Q: What does r²SCAN+rVV10 give for WNbTa$_{2}$Se$_{8}$ (Pmm2) (+3% (010) biaxial strain)?
A: The lattice parameter a is 3.522 Å, the cell parameter along the b axis is 12.89 Å, the c-axis length is 6.121 Å, the volumetric mass density is 7.593 g/cm^3, the mean NN distance is 2.592 Å and the shortest Ta nearest-neighbour distance is 2.584 Å.